| Compound | Theory | Remark | Result |
|---|---|---|---|
| surface reaction between N(CH3)2* and HCOOH* giving HN(CH3)2* and HCOO* on molybdenum (321) | harmonic transition-state theory on optB88-vdW//rev-vdW-DF2 | the same calculation in rev-vdW-DF2 missed its lab check on barriers | 200 °C forward rate constant per site at unit coverages, log10(k/s⁻¹) 2.4; 300 °C forward rate constant per site at unit coverages, log10(k/s⁻¹) 4.1; 400 °C forward rate constant per site at unit coverages, log10(k/s⁻¹) 5.3; log10 of the reverse rate constant in s⁻¹ at 300 °C, per site at unit coverages 1.5 |
| dissociation of adsorbed CH3CO into adsorbed CH2CO and H on Ru(10-15) | harmonic transition-state theory on optB88-vdW//rev-vdW-DF2 | the same calculation in rev-vdW-DF2 missed its lab check on barriers | log10 of the forward rate constant in s⁻¹ at 200 °C 8.4; log10 of the forward rate constant in s⁻¹ at 300 °C 9.1; log10 of the forward rate constant in s⁻¹ at 400 °C 9.6; log10 of the reverse rate constant in s⁻¹ at 300 °C, per site at unit coverages 6.8 |